First-principles data

Crystal	Space group	Case	Method	Result
magnesium iridium germanide (MgIrGe)	P4/nmm, tetragonal	(100) face, film thickness 12.2 Å	SCAN+rVV10	calculated energy band gap 0.00 eV
intermetallic ZrTi2Re8Al	P3m1, trigonal	-	MACE-MPA-0 (machine-learned potential)	θD^el 312.8 K
calcium gold zinc antimonide (Ca3Au2Zn2Sb4)	P-3m1, trigonal	Ba at the Ca position (12-fold site), on 1 of 9 sublattice sites	HSE	DOS near EF (about ±0.4 eV) 0.094 states/eV per atom
CaTeO4	Pbcn	Cu substituting for Ca, 1 in 8	r²SCAN	cell parameter a 5.175 angstrom; unit-cell parameter b 12.57 angstrom; unit cell dimension c 5.006 angstrom; average bond length at the dopant site (6 nearest neighbors) 2.262 angstrom; relative change in volume per atom -1.993 %